V2GeAs3 (space group Cm) by r2SCAN -> density 6.82 g/cm³, energy above competing phases 131 meV/atom, cohesive energy 3.97 eV/atom, states at Fermi level 0.30 per eV per atom
Rb3Ti8O8N4 (space group R32) by r2SCAN -> density 4.79 g/cm³, energy above competing phases 42 meV/atom, cohesive energy 6.03 eV/atom, states at Fermi level 0.30 per eV per atom
Au4Al3 (space group I4/mmm) by r2SCAN -> density 12.56 g/cm³, energy above competing phases 95 meV/atom, cohesive energy 3.78 eV/atom, states at Fermi level 0.26 per eV per atom
MgGa2GeP4 (space group I-4) by r2SCAN+rVV10 -> density 3.57 g/cm³, energy above competing phases 40 meV/atom, cohesive energy 3.68 eV/atom
BaSr2Al2N4 (space group Pnna) by r2SCAN -> density 4.75 g/cm³, cohesive energy 4.72 eV/atom
Cs2Cu3O2Br (space group P-3m1) by r2SCAN+rVV10 -> density 4.34 g/cm³, energy above competing phases 27 meV/atom, cohesive energy 3.74 eV/atom
BaSnTeSe (space group P4/nmm) by optB86b-vdW -> density 5.61 g/cm³, energy above competing phases 38 meV/atom
Zn3WO6 (space group R3) by r2SCAN+rVV10 -> density 7.45 g/cm³, energy above competing phases 50 meV/atom, cohesive energy 4.98 eV/atom
CoGa3 (space group P42/mnm) by r2SCAN -> density 7.28 g/cm³, cohesive energy 3.50 eV/atom, states at Fermi level 0.197 per eV per atom
ScGe (space group P-62m) by r2SCAN -> density 4.63 g/cm³, energy above competing phases 69 meV/atom, cohesive energy 4.78 eV/atom, states at Fermi level 0.30 per eV per atom
KBa7Bi2SbTe3 (space group P1) by r2SCAN+rVV10 -> density 5.55 g/cm³, energy above competing phases 18 meV/atom, cohesive energy 3.83 eV/atom
ordered Na0.5Li0.5AlTe2 (space group Pc) by r2SCAN -> density 3.79 g/cm³, energy above competing phases 15 meV/atom, cohesive energy 3.20 eV/atom